Computed values

compound  space group  case  functional  result
L12 FePd3  Pm-3m  -2.4% uniaxial strain along [110]  PBEsol+DMFT  largest persistent d-electron local moment in the paramagnet 2.965 μB; max. d-shell μ$_{inst}$ 3.076 μB
MnFeNi$_6$  P4/mmm  -  PET-OMat-S (machine-learned potential)  formation enthalpy -0.11 eV atom⁻¹